Simulation summary

HSE06 hybrid DFT predicts that the Ge_Al-Cl_O complex in sapphire (aluminium oxide) (charge +1, spin 1/2, about C1 symmetry, nucleus: O with 3 Al at 1.83 to 1.97 Å and 1 Ge at 2.01 Å, 2.01 Å from the atom with the most spin) (remark: this charge is never the stable one) has a ¹⁷O A_iso of -130 MHz, an anisotropic part b of the ¹⁷O hyperfine interaction (A∥ = a_iso + 2b) of -21.9 MHz, an oxygen-17 quadrupole coupling constant (QCC) of 2.52 MHz, a nuclear quadrupole coupling asymmetry η of 0.86, a N↑ − N↓ in the atom's Voronoi cell of 0.130 electrons and a s contribution to the site's PAW-sphere spin magnetisation of 0.015 electrons.
DD-PBE0 on HSE06 geometries gives Si on Hf's site next to Sr on Hf's site in monoclinic HfO2 (space group P21/c) (charge -1, spin 1/2, about C1 symmetry, nucleus: O with 1 Si at 1.73 Å, 1 Hf at 2.26 Å and 1 Sr at 2.61 Å, 2.08 Å from the atom with the most spin) (remark: this charge is never the stable one) a ¹⁷O A_iso of -77.0 MHz, an anisotropic part b of the ¹⁷O hyperfine interaction (A∥ = a_iso + 2b) of -75.3 MHz, an oxygen-17 quadrupole coupling constant (QCC) of 7.52 MHz and a N↑ − N↓ in the atom's Voronoi cell of 0.456 electrons.
HSE06 hybrid DFT predicts that In_Zr in monoclinic zirconium oxide (space group #14) (charge +1, spin 1, about C1 symmetry, nucleus: O with 3 Zr at 2.04 to 2.22 Å, 2.84 Å from the atom with the most spin) (remark: a lower, rearranged state exists) has a ¹⁷O A_iso of -2.87 MHz, an anisotropic part b of the ¹⁷O hyperfine interaction (A∥ = a_iso + 2b) of -2.92 MHz, an oxygen-17 quadrupole coupling constant (QCC) of -1.22 MHz, a nuclear quadrupole coupling asymmetry η of 0.86, a N↑ − N↓ in the atom's Voronoi cell of 0.032 electrons and a s contribution to the site's PAW-sphere spin magnetisation of 0.001 electrons.
DD-PBE0 on HSE06 geometries gives the Si_La-Ge_La complex in A-type lanthanum(III) oxide (charge -1, spin 1/2, about C1 symmetry, nucleus: O with 3 La at 2.24 to 2.32 Å, 3.15 Å from the atom with the most spin) (remark: this charge is never the stable one) a ¹⁷O A_iso of -12.3 MHz, an anisotropic part b of the ¹⁷O hyperfine interaction (A∥ = a_iso + 2b) of -2.23 MHz, an oxygen-17 quadrupole coupling constant (QCC) of 1.06 MHz and a N↑ − N↓ in the atom's Voronoi cell of 0.025 electrons.
HSE06 hybrid DFT gives La on Hf's site next to La on Hf's site in HfSiO4 (space group I41/amd) (charge -1, spin 1/2, about C2h symmetry, nucleus: O with 1 Si at 1.62 Å and 2 Hf at 2.06 to 2.33 Å, 6.27 Å from the atom with the most spin, mean of 2 alike) a ¹⁷O A_iso of -2.81 MHz, an anisotropic part b of the ¹⁷O hyperfine interaction (A∥ = a_iso + 2b) of -3.33 MHz, an oxygen-17 quadrupole coupling constant (QCC) of -2.80 MHz, a nuclear quadrupole coupling asymmetry η of 0.80, a N↑ − N↓ in the atom's Voronoi cell of 0.019 electrons and a p-projected spin magnetization within the atom's PAW sphere of 0.017 electrons.
DD-PBE0 on HSE06 geometries gives Ta_Hf in ordered Hf0.5Zr0.5O2 (space group #7) (polar orthorhombic phase, Hf and Zr in alternate (001) planes, charge 0, spin 1/2, about C1 symmetry, nucleus: O with 1 Ta at 2.04 Å, 1 Zr at 2.14 Å and 1 Hf at 2.15 Å, 2.04 Å from the atom with the most spin) a ¹⁷O A_iso of 3.89 MHz, an anisotropic part b of the ¹⁷O hyperfine interaction (A∥ = a_iso + 2b) of -3.66 MHz, an oxygen-17 quadrupole coupling constant (QCC) of 2.62 MHz and a N↑ − N↓ in the atom's Voronoi cell of 0.041 electrons.
r²SCAN on HSE06 geometries predicts that the V_Mg-Sc_Mg complex in magnesium monoxide (MgO) (charge +2, spin 3/2, about C2v symmetry, nucleus: O with 5 Mg at 2.09 to 2.20 Å, 2.97 Å from the atom with the most spin, mean of 2 alike) (remark: in a test radical the isotropic part was over 25% off the all-electron value) has a ¹⁷O A_iso of -21.4 MHz and an anisotropic part b of the ¹⁷O hyperfine interaction (A∥ = a_iso + 2b) of -21.8 MHz.